Computed values

| crystal | space group | theory | result |
|---|---|---|---|
| RbHgGa2I8 | P-3 | r²SCAN+rVV10 shifted to the HSE06 gap | ordinary refractive index at 589 nm 2.75; refractive index along the c axis at 589 nm 2.47 |
| orthorhombic perovskite SrHfO3 | Pnma | r²SCAN shifted to the HSE06 gap | refractive index along the a axis at 589 nm 1.98; index of refraction along b at a wavelength of 589 nm 1.98; refractive index along the c axis at 589 nm 1.99 |
| IrSiS | P21/c | r²SCAN shifted to the HSE06 gap | principal index of refraction at λ = 589 nm with vibration direction 3° from c 3.96; refractive index at 589 nm nearly normal to the bc plane 3.99; index of refraction along b at a wavelength of 589 nm 4.28 |
| SrCa3Mg4Si8O24 | P2 | r²SCAN shifted to the HSE06 gap | n(589 nm) at 39° from the a axis 1.66; index of refraction along b at a wavelength of 589 nm 1.67; principal index of refraction at λ = 589 nm with vibration direction 23° from c 1.69 |
| Mg6MnN5 | P63/mcm | r²SCAN shifted to the HSE06 gap | ordinary refractive index at 589 nm 2.37; refractive index along the c axis at 589 nm 2.38 |
| BiCrPaO6 | P-31c | r²SCAN shifted to the HSE06 gap | ordinary refractive index at 589 nm 2.49; refractive index along the c axis at 589 nm 2.56 |
| BiCuTe2 | Pnma | r²SCAN shifted to the HSE06 gap + spin-orbit coupling | refractive index along the a axis at 589 nm 4.42; index of refraction along b at a wavelength of 589 nm 4.24; refractive index along the c axis at 589 nm 4.67 |
| MgMoPoO6 | P21212 | r²SCAN+rVV10 shifted to the HSE06 gap | refractive index along the a axis at 589 nm 2.23; index of refraction along b at a wavelength of 589 nm 2.30; refractive index along the c axis at 589 nm 2.13 |
| C9H7FeO4 | P-1 | r²SCAN+rVV10 shifted to the HSE06 gap | n(589 nm) at 34° from the a axis 1.88; refractive index at 589 nm in a direction 13° from the b axis 1.91; principal index of refraction at λ = 589 nm with vibration direction 38° from c 2.04 |
| BaBiSbO6 | P-31c | r²SCAN shifted to the HSE06 gap | ordinary refractive index at 589 nm 1.98; refractive index along the c axis at 589 nm 1.90 |
| Tl2SrCr2O8 | R-3m | r²SCAN shifted to the HSE06 gap | ordinary refractive index at 589 nm 2.33; refractive index along the c axis at 589 nm 2.31 |
| NaBa3OsO6 | R-3c | r²SCAN shifted to the HSE06 gap | ordinary refractive index at 589 nm 2.16; refractive index along the c axis at 589 nm 2.21 |
| Ba2H3I | P-3m1 | r²SCAN shifted to the HSE06 gap | ordinary refractive index at 589 nm 2.12; refractive index along the c axis at 589 nm 2.08 |
| K4AuBr2Cl | P2/m | r²SCAN+rVV10 shifted to the HSE06 gap | principal index of refraction at λ = 589 nm with vibration direction 7° from c 1.80; refractive index at 589 nm nearly normal to the bc plane 1.81; index of refraction along b at a wavelength of 589 nm 1.84 |
| TlPbYBr6 | P-31c | r²SCAN+rVV10 shifted to the HSE06 gap | ordinary refractive index at 589 nm 2.09; refractive index along the c axis at 589 nm 2.04 |
| Sr2GeS4 | P21/m | r²SCAN+rVV10 shifted to the HSE06 gap | index of refraction along b at a wavelength of 589 nm 2.26; index of refraction for 589 nm light polarized perpendicular to the bc-plane 2.27; refractive index along the c axis at 589 nm 2.30 |